Calculations on Sn2PS in P4/mmm with DFT (r2SCAN) yield a formation energy from the elements of -0.17 eV per atom.
Calculations on Ir$_7$Tc$_2$C in P-6m2 with DFT (r2SCAN) yield a formation energy from the elements of -0.02 eV per atom.
With r2SCAN+rVV10, we obtain for Ag2ZnCl6 in P1 a formation energy from the elements of -0.82 eV per atom.
With DFT (PBEsol), we obtain for Pd$_2$NaSi$_2$ in I4/mmm a formation energy from the elements of -0.51 eV per atom.
Calculations on Au$_4$BaK in P6/mmm with r2SCAN+rVV10 yield a formation energy from the elements of -0.49 eV per atom.
Calculations on Ge$_4$H$_4$Se in Pm with optB86b-vdW yield a formation energy from the elements of 0.10 eV per atom.
With DFT (r2SCAN), we obtain for ScAlO3 in C2/m a formation energy from the elements of -3.55 eV per atom.
With DFT (PBEsol), we obtain for AlCa$_2$Li in P4/mmm a formation energy from the elements of -0.11 eV per atom.